Simulation summary

crystal; theory; remark; energy penalty for substitutional occupancy by Nb relative to its most stable state there [eV]; E(Nb_Mo + V_Mo pair) − E(most stable Nb state there) [eV]; relative energy of the Nb interstitial or interstitialcy, referenced to the most stable Nb state there [eV]
Nb diffusion along the Σ17 (530)[001] symmetric tilt grain boundary in bcc Mo; r2SCAN; this method missed its lab check; 0.00; 1.29; 1.62